First-principles data

Crystal & Space group & Case & Theory & Remark & Result & observed \\
\hline
monoclinic In$_{2}$GaP$_{2}$As & Cm & neutral missing indium atom ($\mathrm{v_{In}}$) (site 3 of 4), 36-atom supercell & HSE06 hybrid DFT & - & calculated largest energy gap near the Fermi level 1.073 eV; calculated highest occupied to lowest unoccupied eigenvalue gap 0.000 eV & - \\
orthorhombic Ga$_{2}$Al$_{2}$N$_{3}$P & Cmm2 & erbium at the aluminum position ($\mathrm{Er_{Al}}$), 1 in every 8 substituted & PBE0 & - & calculated largest energy gap near the Fermi level 1.823 eV; calculated highest occupied to lowest unoccupied eigenvalue gap 1.823 eV; total spin moment per cell 3 μ_B; largest local magnetic moment (spin contribution) 2.969 μ_B & - \\
PdTe2O5 & C2/c & neutral O vacancy (site 1 of 3), 32-atom cell & HSE06 hybrid DFT & - & calculated largest energy gap near the Fermi level 2.316 eV; calculated highest occupied to lowest unoccupied eigenvalue gap 2.316 eV & - \\
Mg2Mo3O8 & P63mc & In substituting for Mg (6-fold site), 1 in 4 & HSE06 hybrid DFT & doubtful: a label or description may not fit the structure that was computed & calculated largest energy gap near the Fermi level 1.377 eV; calculated highest occupied to lowest unoccupied eigenvalue gap 0.000 eV & - \\
tetragonal Al$_{4}$AsSb$_{3}$ & I$\bar{4}$2m & zinc at the aluminum position ($\mathrm{Zn_{Al}}$) (site 1 of 2), 1 in every 16 substituted & HSE06 hybrid DFT & - & calculated largest energy gap near the Fermi level 1.416 eV; calculated highest occupied to lowest unoccupied eigenvalue gap 0.000 eV & - \\
rhombohedral Cd$_{2}$Zn$_{3}$Te$_{5}$ & R3m & neutral missing cadmium atom ($\mathrm{v_{Cd}}$) (site 1 of 2), 40-atom supercell & r2SCAN meta-GGA & - & calculated largest energy gap near the Fermi level 1.343 eV; calculated highest occupied to lowest unoccupied eigenvalue gap 0.000 eV & Cd0.4Zn0.6Te (alloy, zinc blende, F-43m): optical gap 1.7 eV (film, direct; thermally evaporated, annealed at 400 C in Ar, UV-VIS-NIR spectroscopy) \\
monoclinic W$_{2}$Se$_{3}$Te & P2/m & iodine at the tellurium position ($\mathrm{I_{Te}}$), 1 in every 4 substituted & vdW-DF2 & - & calculated largest energy gap near the Fermi level 0.522 eV; calculated highest occupied to lowest unoccupied eigenvalue gap 0.000 eV & - \\
triclinic Al$_{2}$PAs & P1 & - & mBJ & - & calculated largest energy gap near the Fermi level 2.340 eV; calculated highest occupied to lowest unoccupied eigenvalue gap 2.340 eV & - \\